vanadium on Mo's site in free-standing monolayer MoS2 (2H) under 2% biaxial compression was studied in dielectric-dependent range-separated hybrid r2SCAN, where its lowest-energy charge state for a mid-gap Fermi level equals -1 e, its highest thermodynamically stable charge state equals 1 e and its lower limit of the stable charge-state range equals -1 e. monolayer 1T-PtSe2 (free-standing) containing NH_Se was studied in rev-vdW-DF2, where its lowest-energy charge state for a mid-gap Fermi level equals 0.00 e. Within r2SCAN+rVV10, Ge_Ga defect in a free-standing GaTe monolayer is found to have a lowest-energy charge state for a mid-gap Fermi level of 1 e. substitutional Hf on the Se site in freestanding 1T-HfSe2 monolayer was studied in r2SCAN+rVV10 (remark: a further charge may be stable), where its lowest-energy charge state for a mid-gap Fermi level equals 1 e. OH on Se's site in free-standing monolayer PdSe2 (pentagonal) was studied in rev-vdW-DF2, where its lowest-energy charge state for a mid-gap Fermi level equals 0.00 e. a lone Cl adatom on free-standing phosphorene-like (puckered) monolayer GeS was studied in dielectric-dependent range-separated hybrid r2SCAN, where its lowest-energy charge state for a mid-gap Fermi level equals -1 e, its highest thermodynamically stable charge state equals 1 e and its lower limit of the stable charge-state range equals -1 e. In on Sn's site beside a vacancy of S in free-standing monolayer 1T-SnS2 was studied in rev-vdW-DF2, where its lowest-energy charge state for a mid-gap Fermi level equals 1 e. Within r2SCAN+rVV10, an adatom of Co on free-standing monolayer h-BN is found to have a lowest-energy charge state for a mid-gap Fermi level of 0.00 e.